the reaction Mo(Cp)* → Mo* + (Cp)* on Mo(110) precovered with 10.7 O per nm², 1.12 nm² cell by r2SCAN+rVV10//rev-vdW-DF2 (remark: the same calculation in rev-vdW-DF2 missed its lab check on clean surfaces' barriers; the layer rearranges into a higher form than its reference, and a lower one may exist; the layer has a lower arrangement that the search missed; the saddle has no imaginary mode on a rigid slab; DFT didn't follow the whole path) -> reverse activation barrier from the separately adsorbed products 1.72 eV
splitting of adsorbed RhCl into rhodium and chlorine adatoms on the (211) face of rhodium already covered with 23.4 silicon atoms per square nanometer, lateral cell area: 1.07 nm² by rev-vdW-DF2 (remark: this method missed its lab check on clean surfaces' barriers; the surface itself rearranges; the layer rearranges into a lower form than its reference; an adsorbed state may be short-lived; the layer has a lower arrangement that the search missed; only an estimate, as no saddle converged; a reactant or product has no intact minimum; the top lies below the separated reactants or products) -> reverse activation barrier from the separately adsorbed products -0.53 eV
the reaction H2* + O* → OH* + H* on Ru(0001) precovered with 11.8 O per nm², 1.02 nm² cell by rev-vdW-DF2 (remark: this method missed its lab check on clean surfaces' barriers) -> reverse activation barrier from the separately adsorbed products 1.48 eV
elementary step AlH(CH3)2* → AlH(CH3)* + CH3* over the Al termination of θ-CuAl2(001) in the presence of 2.2 preadsorbed acac ligands per nm², 1.83 nm² cell, acac: acetylacetonate by r2SCAN+rVV10//rev-vdW-DF2 (remark: the same calculation in rev-vdW-DF2 missed its lab check on clean surfaces' barriers; the surface itself rearranges; the layer rearranges into a higher form than its reference, and a lower one may exist; the layer has a lower arrangement that the search missed; counts from the reactant's rearranged layer) -> reverse activation barrier from the separately adsorbed products 0.55 eV
Si2H6* dissociation into SiH3SiH2* and H* on the Si-terminated (112) surface of tetragonal MoSi2 with 19.4 preadsorbed Mo atoms per nm², lateral cell area: 1.24 nm² by RPBE//rev-vdW-DF2 (remark: an adsorbed state may be short-lived; a pose with a barely broken bond is lower; the surface itself rearranges; the layer rearranges into a lower form than its reference; only an estimate, as no saddle converged) -> reverse activation barrier from the separately adsorbed products 0.55 eV